Computed values

Q: What does r2SCAN give for antipolar orthorhombic (Pbca) Hf0.5Zr0.5O2 with Y on 6.25% of the cation sites, compensating vacancies on 1.56% of the O sites and uncompensated vacancies on 1.56% of the O sites (stress-free, one quasi-random Hf15Zr15Y2O62 cell) (remark: not checked against measurements)?
A: The ΔE relative to the polar Pca2_1 phase is -6.1 meV per formula unit.

Q: What does HSE06 on r2SCAN+rVV10 geometries give for tetragonal (P42/nmc) HfO2 with Y on 12.5% of the cation sites, Ge on 6.25% of the cation sites and compensating vacancies on 3.12% of the O sites (stress-free, one quasi-random Hf26Y4Ge2O62 cell) (remark: the same calculation in r2SCAN+rVV10 missed its lab check; the tetragonal cell is distorted, and is tetragonal only on average)?
A: The ΔE relative to the polar Pca2_1 phase is -32.6 meV per formula unit.

Task: estimate the r2SCAN result for Ni-doped m-HfO2 (P21/c), 3.12 cat% Ni, with 1.56% compensating O vacancies (cell and ions relaxed to zero stress, single Hf31NiO63 SQS cell) (remark: not checked against measurements).
Answer: ΔE relative to the polar Pca2_1 phase -55.2 meV per formula unit

Task: estimate the r2SCAN+rVV10 result for co-substituted orthorhombic HfO2 (space group Pbcn, No. 60) with cation-site occupancies of 12.5% Gd and 6.25% Ti and 3.12% of the O sublattice unoccupied to balance the charge (cell and ions relaxed to zero stress, single Hf26Gd4Ti2O62 SQS cell) (remark: not checked against measurements; the polar phase is strongly distorted).
Answer: ΔE relative to the polar Pca2_1 phase 117.1 meV per formula unit